1. LaLuO3 (lanthanum lutetium oxide) in P-3m1: PBEsol (remark: doubtful) hole conductivity effective mass (directional harmonic mean) 3.266 mₑ